Ti→Cl substitution at the coincident-site-lattice interface of C54 TiSi2(001) and TiN(111) with N termination, one solute atom per 1.38 nm², matched at 7:19 surface cells, rotated by 4.2°, TiN strained by -3.1% and -3.6%, with a the shortest axis and c the longest by r2SCAN (remark: not checked against measurements; an idealized interface, with no sites tried inside the TiN; the fracture surfaces are metastable; a lower, rearranged form isn't counted; may depend strongly on the coverage; the host has moments that may be an artifact; the conductor would break within itself first) => EFS^seg, bulk TiSi2 substitutional site to TiSi2 fracture surface (negative if bound) -7.28 eV